Crystal & Space group & System & Method & Remark & WF [eV] \\
\hline
NbBiCl & P3m1 & sheet, 4 layers & GGA-PBE & doubtful & 3.75 \\
PdAs$_{2}$ & I4/mmm, tetragonal & 2D sheet, 3 layers thick & LDA & - & 4.82 \\
SrZnAlSi2 & P3m1 & (11-20) surface, 8.3 Å film & PBE+D4 & - & 4.04 \\
AuIn4 & Ccce & (110) surface, 8.6 Å film & GGA-PBE & - & 3.90 \\